DFT results

Q: What does DFT (r2SCAN) give for Au₆Ga₂Sb (#12)?
A: The states at Fermi level with spin-orbit coupling is 0.32 per eV per atom.

Task: estimate the DFT (r2SCAN) result for NaAgZn₂F₆ (#15).
Answer: field gradient Vzz (Zn) -4.97 ×10²¹ V/m², field gradient's asymmetry (Zn) 0.97, quadrupole coupling size (Zn) 14.7 MHz and highest NQR line (Zn) 3.90 MHz

Task: estimate the DFT (r2SCAN) result for EuPtGe₃ (#107).
Answer: nearest neighbours (Pt–Ge) 2.45 Å and nearest neighbours (Eu–Ge) 3.29 Å

Q: What does DFT (r2SCAN) give for Sc₅Pt₂Au (#55)?
A: The interband ε2 (3 eV) is 9.1 and the interband ε2 (5 eV) is 7.8.